compound & symmetry & case & functional & remark & result \\
\hline
Tm3FeP3 & C2/m & - & GGA-PBE & - & volume per atom 18.3 Å³ per atom \\
hcp Ru & P63/mmc & -3% biaxial strain in the (10-10) plane & EAM (force field) & - & lowest zone-center optical phonon frequency (negative if imaginary) 92.28 cm^-1 \\
monoclinic ordered Cd₀.₂₅Zn₀.₇₅O & Cm, no. 8 & biaxial ε∥ = +2%, (100) plane & GGA-PBEsol & doubtful: the gap is so narrow that the bands may be inverted & electron band mass 0.07 m_e \\
1T-SnSSe & - & +1% biaxial (0001) strain at constant perpendicular cell length & PBEsol+D3(BJ) & - & hole effective mass mh* harmonically averaged over directions 0.538 m_e; strain energy per atom 1.957 meV atom⁻¹; avg. in-plane stress (+ = tension) 1.566 GPa \\